First-principles data

Task: estimate the r²SCAN+rVV10 result for Si(100)-p(2×2) + 3.4 N/nm², adsorbed on the bare buckled-dimer surface (1.18 nm² slab cell) (remark: a rebuilt layer, which a real surface needn't reach; from a provisional projection).
Answer: average N-Si ICOHP for added N bonded to 3 Si (at least one of them more than 0.6 Å above the N) -7.42 eV and mean ICOBI per N–Si bond for added N coordinated to 3 Si and lying more than 0.6 Å below at least one of them 0.81